gaseous In2(C7H10F6NO2)2(Me)4 in the saturated vapor over solid In2(C7H10F6NO2)2(Me)4 (C7H10F6NO2 has SMILES COCCNCC([O-])(C(F)(F)F)C(F)(F)F), molecular crystal, sp. gr. P21/c, Z(primitive) = 2 by r2SCAN+rVV10//rev-vdW-DF2 (remark: the same calculation in rev-vdW-DF2 missed its lab check on differences between like compounds; melting and decomposition are ignored) => molar fraction at a saturation vapour pressure of 1 Torr 0.0057
the aqueous cleavage of the Si-Si bond of SiH2(OH)-SiH3 (a cluster model of silicon) by HF, 3 further explicit waters, etchant at 1 mol/L, associative path by ωB97M-V/C-PCM//B3LYP-D4 (remark: this method missed its lab check; in ωB97M-V/SMD it lies below a neighboring minimum, so is no barrier from that side) => G$_{rel}$ of the 1st TS (Si–F formation with 2-fold H transfer, 25 °C, separated reactants as reference) 62.7 kJ/mol, G$_{rel}$ of the 3rd TS (3 H transfers, T = 25 °C, separated reactants as reference) 81.5 kJ/mol